Calculated properties

[DFT (PBEsol)] AlGaHgSe2Te2 (space group P1, #1): average volume per atom = 29 A^3/atom
[r²SCAN+D3(BJ)-ATM] Sc2S3 (space group Fddd), Cu substituting for Sc (site 2 of 2), 1 in 16: energy of substitution = 6.8 eV
[rVV10] barium palladium phosphide (BaPd2P4) (space group I4/mmm, #139), (100) slab, 10.2 Å thick film: γ_surf = 0.7 J m-2
[r²SCAN+rVV10] Ti-W-Ni-Cu compound TiWNiCu (space group P4mm, #99), Fe_Cu center, 1 of 8 replaced (remark: doubtful): total spin magnetic moment of the cell = 7.142 Bohr magnetons
[v2-sregTM] NiAs-type TiSe (space group P63/mmc), (11-20) surface, 5.0 Å film: WF = 3.9 eV
[PET-MAD-S 1.6 (machine-learned potential)] Hf2TlC (space group P63/mmc), In substituting for Tl, 1 in 8: energy of substitution = -0.3 eV
[HSE06 hybrid DFT] orthorhombic lanthanum cuprate, P_O center (6-fold site), 1 of 16 replaced: N(E) within ~0.4 eV of E_F = 0.113 states/eV per atom
[HSE06 hybrid DFT] ordered Cd0.5Hg0.5Se (space group Cm, #8): computed bandgap = 0.6 eV
[r²SCAN+rVV10] Rh-Co-Ni-Al compound RhCoNi4Al6 (space group Pmm2, #25), neutral V_Ni center (site 2 of 4), periodic cell with 24 atoms: N(E) within ~0.4 eV of E_F = 0.350 states/eV per atom, spin polarization P close to the Fermi level = -0.04 %, total spin magnetic moment of the cell = 2.878 Bohr magnetons, largest local magnetic moment (spin contribution) = 1.095 Bohr magnetons
[r2SCAN meta-GGA] Mn-Co-Pt-Ni compound MnCoPt2Ni2 (space group P2/m, #10), (001) slab, 12.7 Å thick film: computed bandgap = 0.0 eV
[r2SCAN meta-GGA] Sr-Ag-In compound SrAgIn (space group P31m, #157), Pd_Ag center (next to 3 In and 6 Sr), 1 of 9 replaced: unit cell dimension a = 7.868 Å, unit cell dimension c = 4.509 Å, ⟨d_NN⟩ (dopant site, 9-fold coordination) = 3.141 Å, volumetric strain based on volume per atom = -1.074 %
[r2SCAN meta-GGA] As2Na6O12Rb3Sb (space group I222, #23): alloy formation enthalpy from the I-42m parent compounds RbNa2SbO4 and RbNa2AsO4 = 3.386 meV per atom
[HSE06 hybrid DFT] AsNOSi2 (space group P21, #4): average volume per atom = 16 A^3/atom
[HSE06 hybrid DFT] (010) K2PbSeTe surface (space group P21/m, #11), 13.5 Å thick film: γ_surf = 0.2 J m-2
[DFT (PBEsol)] LaYAgAl (space group F-43m), (110) surface, 7.8 Å film (remark: doubtful: the cell's symmetry or starting geometry may have kept it from a lower structure): γ_surf = 1.0 J m-2
[PBEsol+DMFT] rubidium manganese oxide (RbMnO2) (space group P-1, #2), neutral V_O center (site 4 of 6), periodic cell with 24 atoms (remark: not the ground state): long-time d-shell moment in the paramagnet (maximum over sites) = 4.679 Bohr magnetons, largest instantaneous d-shell moment m_inst = 4.715 Bohr magnetons